Simulation summary

product complex of the vapor-phase ligand redistribution TaF₅ + GeH₄ → TaHF₄ + GeH₃F, multiplicity = 1 by PW6B95-D3(BJ)//ωB97X-D3(BJ) (remark: not checked against measurements) -> enthalpy relative to the separated reactants at 298 K 68.1 kJ/mol
bare W(110), C atom (bonded to 2 H, C and Si) of intact adsorbed Si(nPr)Cl3, coverage 0.88 per nm² by RPBE ΔSCF on r2SCAN+rVV10 geometries (remark: its lab check passed, but had no case like this; at best metastable, as a reacted form is lower) -> EB(C 1s) (EF = 0, calibrated to one experimental line) 284.73 eV
aminated monoclinic HfO₂(001) with 3.8 bridging NH₂ and 3.8 bridging OH per nm², recoil ejection of Hf(NH2) from the surface, outward normal recoil on the Hf(NH₂) moiety as a whole, bridging ligands shared with neighbours included, surface coordination 5 Hf-O/1 N-Hf, Hf 2.15 Å down from the highest atom, 1.06 nm² surface cell, 0 K by r2SCAN+rVV10 on r2SCAN geometries (remark: not checked against measurements) -> frozen-fragment dissociation energy for loss of neutral Hf(NH₂) 20.84 eV
zinc-blende ZnS, Ag_Zn, energetically preferred configuration in each charge state by DD-r2SCAN (remark: not checked against measurements) -> ε(0/-) − Ev 0.80 eV, pressure dependence of the (0/-1) level above EV, d(ET − EV)/dP 3 meV/GPa, d[EC − ε(0/-1)]/dP 58 meV/GPa; vs expt.: ZnS (phase not stated): defect level above the valence band = 0.72 eV (for Ag, acceptor)
the reaction Ti(CH3)Cl3* + H* → TiCl3* + CH4* on Al-terminated Al3Ti(110) by harmonic transition-state theory on optB88-vdW//rev-vdW-DF2 (remark: the same calculation in rev-vdW-DF2 missed its lab check on barriers; the barrier may be far too high, as the path may not begin at the reactant's lowest pose) -> log₁₀(k1/s⁻¹), forward step, per site with θ = 1 for each adsorbed reactant, T = 200 °C 3.4, log₁₀(k1/s⁻¹), forward step, per site with θ = 1 for each adsorbed reactant, T = 300 °C 5.2, log₁₀(k1/s⁻¹), forward step, per site with θ = 1 for each adsorbed reactant, T = 400 °C 6.5, log10 of the backward rate constant in site⁻¹ s⁻¹ at 300 °C and unit coverages 1.0
hydroxylated α-cristobalite SiO₂(101) (single silanols, 4.9 OH/nm²), reaction O-Si(SiCl3)Cl2* + iPrOH → O-Si(SiCl3)Cl(OiPr)* + HCl (co-reactant's ligand exchange; following O-H* + Si2Cl6 → O-Si(SiCl3)Cl2* + HCl; the grafted Si is bonded to one O of the surface; SiCl3 = trichlorosilyl), 1.63 nm² surface cell by transition-state theory on HSE06-D3(BJ)//r2SCAN+rVV10 (remark: r2SCAN+rVV10 missed its lab check on barriers; a higher saddle may lie on the way) -> decadic logarithm of the unimolecular rate constant (s⁻¹) for reaction of the adsorbed complex at 300 °C 5.8, decadic logarithm of the unimolecular rate constant (s⁻¹) for reaction of the adsorbed complex at 400 °C 6.6
reaction Hf(NH2)CpCl* → Hf(HCl)Cp(NH)* on Hf/N-terminated HfN(100) by r2SCAN+rVV10//rev-vdW-DF2 (remark: the same calculation in rev-vdW-DF2 missed its lab check; the path's real top is probably higher; probably too high; only an estimate, as no saddle converged; the top lies below the separated reactants or products) -> barrier height from the adsorbed reactant to the transition state 2.95 eV
amorphous Si3N4 with 4.3 NH2 and 4.3 NH per nm², reaction NH2* + H2S → SH* + NH3 (surface group's replacement), 1.16 nm² surface cell by RPBE//r2SCAN+rVV10 (remark: not checked against measurements; one patch of a glass that a learned potential made) -> adsorption energy E_ads of the reactant (negative = exothermic) -0.01 eV, energy of reaction ΔEr at the most favourable site studied (reactants and products both separated) -0.15 eV